First-principles data

formula & theory & remark & valence-band offset (film minus the substrate) [eV] & conduction-band offset (film minus the substrate) [eV] \\
\hline
InGaAs$_{2}$ (001) [zincblende (100)] on a CdGeAs$_{2}$ (100) substrate, lattice match 4 & r2SCAN+rVV10 with dielectric-dependent hybrid r2SCAN band edges & not checked against measurements & -0.01 & 0.12 \\